Simulation summary

crystal, space group, system, method, remark, surface energy σ [J m⁻²]
(0001) rhombohedral Bi3Te4 surface, "R-3m, #166", -, DFT (PBEsol), -, 0.11
(110) orthorhombic Cs3AgSn4 surface, "Pmmn, #59", -, r2SCAN+rVV10, may be polar, 0.30
(011) monoclinic WNi surface, "P21/m, #11", no spin, r2SCAN meta-GGA, -, 3.09
(311) cubic AgIr2S4 surface, "Fd-3m, #227", -, r2SCAN meta-GGA, -, 0.88
(10-14) rhombohedral B6P surface, "R-3m, #166", -, r2SCAN+rVV10, -, 3.55
(100) orthorhombic Mn11Pb8 surface, "Pnma, #62", -, r2SCAN meta-GGA, -, 0.64
(211) orthorhombic PbS surface, "Pnma, #62", -, r2SCAN+rVV10, perhaps lowered by a distortion, 0.38
(001) monoclinic Mg4Al3Cr4AsS16 surface, "P2/m, #10", -, r2SCAN meta-GGA, -, 0.64